DFT results

We ran r2SCAN+rVV10 on In2PbS4 [No. 62] and found that its aa component of the lattice thermal conductivity tensor at 300 K (BTE with r2SCAN force constants) is 0.62 W/(m K), its r2SCAN lattice thermal conductivity κL in the b direction at 300 K from the phonon Boltzmann equation is 1.04 W/(m K), its r2SCAN BTE lattice thermal conductivity along c at 300 K is 0.60 W/(m K), its cutoff MFP giving half of the total lattice thermal conductivity at 300 K by the BTE with the r2SCAN meta-GGA is 3.0 nm, its lattice contribution to the thermal conductivity at 300 K (directional average, single isotope per element, r2SCAN + BTE) is 0.76 W/(m K) and its fractional four-phonon contribution to the inverse lifetime of heat-carrying phonons at 300 K from Boltzmann transport theory at the r2SCAN level is 19.4 %.

When stannite CuZn2InS4 [I-42m] is calculated with DFT-r2SCAN, the aa component of the lattice thermal conductivity tensor at 300 K (BTE with r2SCAN force constants) is 13.64 W/(m K), the r2SCAN lattice thermal conductivity κL in the b direction at 300 K from the phonon Boltzmann equation is 13.64 W/(m K), the r2SCAN BTE lattice thermal conductivity along c at 300 K is 13.55 W/(m K), the cutoff MFP giving half of the total lattice thermal conductivity at 300 K by the BTE with the r2SCAN meta-GGA is 231.8 nm, the lattice contribution to the thermal conductivity at 300 K (directional average, single isotope per element, r2SCAN + BTE) is 13.80 W/(m K) and the fractional four-phonon contribution to the inverse lifetime of heat-carrying phonons at 300 K from Boltzmann transport theory at the r2SCAN level is 16.9 %.

We ran DFT-r2SCAN on Cu2GeSeS2 [Imm2] (remark: without scattering by electrons) and found that its aa component of the lattice thermal conductivity tensor at 300 K (BTE with r2SCAN force constants) is 5.62 W/(m K), its r2SCAN lattice thermal conductivity κL in the b direction at 300 K from the phonon Boltzmann equation is 4.47 W/(m K), its r2SCAN BTE lattice thermal conductivity along c at 300 K is 4.31 W/(m K), its lattice contribution to the thermal conductivity at 300 K (directional average, single isotope per element, r2SCAN + BTE) is 4.83 W/(m K) and its lattice thermal conductivity along the most conductive direction at 300 K (BTE, r2SCAN) is 5.62 W/(m K).

We ran DFT-r2SCAN on MoN2Zr [No. 62] (remark: without scattering by electrons; metallic, and in good metals electrons carry most of the heat; the lattice part leaves out scattering by electrons, so may be too high) and found that its aa component of the lattice thermal conductivity tensor at 300 K (BTE with r2SCAN force constants) is 12.53 W/(m K), its r2SCAN lattice thermal conductivity κL in the b direction at 300 K from the phonon Boltzmann equation is 19.48 W/(m K), its r2SCAN BTE lattice thermal conductivity along c at 300 K is 12.62 W/(m K), its lattice contribution to the thermal conductivity at 300 K (directional average, single isotope per element, r2SCAN + BTE) is 16.47 W/(m K) and its lattice thermal conductivity along the most conductive direction at 300 K (BTE, r2SCAN) is 19.48 W/(m K).